Simulation summary

[HLE16] LiBaSF (P4/nmm, tetragonal): conduction-band effective mass = 0.91 m0
[PBEsol] Ir2In2B (Immm, orthorhombic), at 4.5 GPa: lowest optical phonon frequency at Γ (imaginary shown as negative) = 78.06 cm^-1
[r2SCAN] ZrPd6Pt2 (Immm, orthorhombic): volume per atom = 15.5 Å³/atom
[PBEsol] CuPd3 (I4/mmm): volume per atom = 13.8 Å³/atom
[HSE12s+SOC] MgVSi (P4/nmm, tetragonal), at 4 GPa: electronic density of states near the Fermi level (within about 0.2 eV) = 0.422 states/eV per atom
[LDA] RaPbTeO6 (P312, trigonal): conduction-band effective mass = 0.38 m0
[PBEsol] BaAlSb2O8 (P-3m1, trigonal): volume per atom = 16.4 Å³/atom
[PBEsol+D3(BJ)] Li2TlGaTe4 (I-4, tetragonal), +1% uniaxial strain along [001]: strain energy = 0.167 meV per atom, uniaxial stress (+ tensile, − compressive) = 0.192 GPa
[r2SCAN] In2Ga2PAs3 (P3m1, trigonal), +1.2% uniaxial strain along [0001]: volume per atom = 25.1 Å³/atom
[PBEsol] AgHg2AlS4 (I-42m, tetragonal): volume per atom = 22.9 Å³/atom
[PBEsol] HgZn3SeTe3 (Pmm2, orthorhombic), +3.38% shear strain between [100] and [010] (remark: without LO-TO splitting): highest Γ-point phonon frequency = 196 cm^-1
[PBEsol] CsLi2Au3Br6 (C2/m, monoclinic): volume per atom = 32.0 Å³/atom
[PBEsol+D3] Cu2SnTe3 (Imm2, orthorhombic), +1.6% biaxial strain in the (001) plane: electronic density of states near the Fermi level (within about 0.2 eV) = 0.148 states/eV per atom
[r2SCAN] Ir2Ni (Immm, orthorhombic) (remark: without LO-TO splitting): highest Γ-point phonon frequency = 217 cm^-1
[LAK] Sn2Sb2Te2Se3 (Cm, monoclinic) (remark: doubtful: it includes the strain energy of another functional's geometry): heat of formation = -0.13 eV per atom
[r2SCAN+rVV10+SOC] ordered ZrW0.5Mo1.5 (R-3m, rhombohedral): volume per atom = 18.2 Å³/atom